Compound, Space group, System, Functional, Remark, Result
1T-TiTe2, P-3m1, -, PBE+D3(BJ), -, N(E) within ~0.2 eV of EF 0.474 states/eV per atom; mean Fermi velocity ⟨vF⟩ 4.586 10⁵ m/s; direction-averaged ωp 3.478 eV; Drude plasma frequency for light polarized in the basal plane 3.941 eV; (ρλ)_avg over directions 20.48 10⁻¹⁶ Ω m²; product of resistivity and electron mean free path in the ab plane 15.94 10⁻¹⁶ Ω m²
V2TaTiC4, C2/m, -, r2SCAN meta-GGA, -, N(E) within ~0.2 eV of EF 0.421 states/eV per atom
TaNbCr4, F-43m, -, DFT (PBEsol), -, N(E) within ~0.2 eV of EF 1.029 states/eV per atom
Ti4VCN4, R3m, -0.75% biaxial strain in the (0001) plane, DFT-LDA, -, N(E) within ~0.2 eV of EF 0.439 states/eV per atom; E_strain 2.072 meV/atom; mean biaxial stress (tension positive) -4.853 GPa
SnCd4SeTe4, R3m, on the lattice of SnPb4SeTe4, DFT (PBEsol), -, N(E) within ~0.2 eV of EF 0.177 states/eV per atom
HfZrNb2Si4, Pmmm, at 3 GPa, DFT (PBEsol), -, N(E) within ~0.2 eV of EF 0.499 states/eV per atom
PdPt3SiGe3, Pm, -, DFT (PBE), -, N(E) within ~0.2 eV of EF 0.293 states/eV per atom
B1 CdO, -, at 3 GPa, DFT (PBEsol), doubtful, N(E) within ~0.2 eV of EF 0.042 states/eV per atom
Ni2AuSn, Cmcm, +1.2% uniaxial strain along [100], DFT (PBE), -, N(E) within ~0.2 eV of EF 0.543 states/eV per atom
ZrTaC2, R-3m, +1.2% uniaxial strain along [0001], DFT (PBEsol), -, N(E) within ~0.2 eV of EF 0.284 states/eV per atom; mean Fermi velocity ⟨vF⟩ 7.259 10⁵ m/s; E_strain 2.263 meV/atom; axial stress under uniaxial loading (tensile positive) 5.285 GPa
YCl, P-3m1, -, r²SCAN+D3(BJ), -, N(E) within ~0.2 eV of EF 1.360 states/eV per atom; mean Fermi velocity ⟨vF⟩ 2.041 10⁵ m/s
Ni3Cu3Sn2, Pm, -1% uniaxial strain along [100], DFT (PBEsol), -, N(E) within ~0.2 eV of EF 0.487 states/eV per atom; E_strain 0.484 meV/atom; axial stress under uniaxial loading (tensile positive) -1.191 GPa
Li4HgGeO4, C2/m, at 6 GPa, DFT (PBEsol), -, N(E) within ~0.2 eV of EF 0.149 states/eV per atom
RuCuAl4, P4/mmm, -, DFT (PBE), -, N(E) within ~0.2 eV of EF 0.341 states/eV per atom
BaCaPd4Sb4, I4/mmm, -, DFT (PBEsol), -, N(E) within ~0.2 eV of EF 0.378 states/eV per atom
TaWN2, Pmm2, +1% biaxial strain in the (010) plane, AM05, -, N(E) within ~0.2 eV of EF 0.409 states/eV per atom; mean Fermi velocity ⟨vF⟩ 4.937 10⁵ m/s